Computed values

Q: What does r²SCAN+rVV10 give for the removal of one surface atom as SiCl2(g) on HCl-covered Si(111):H (one H atop each top-layer Si atom, 1.7 adsorbed HCl per nm²) (surface area of 1.15 nm² per cell) (remark: not checked against measurements; a rebuilt layer, which a real surface needn't reach; an upper bound)?
A: The minimum removal energy over the sites sampled, any ligands coming from the surface is 4.72 eV.

Q: What does RPBE//r²SCAN+rVV10 give for the removal of one surface atom as Cu(g) on Cu(100) slab, initially bare, with O surface coverage of 23.7 atoms per square nanometre (surface area of 1.01 nm² per cell) (remark: not checked against measurements; a rebuilt layer, which a real surface needn't reach; an upper bound; its electronic state is in doubt; r2SCAN+rVV10's magnetism here may be an artefact)?
A: The minimum removal energy over the sites sampled, any ligands coming from the surface is 3.16 eV.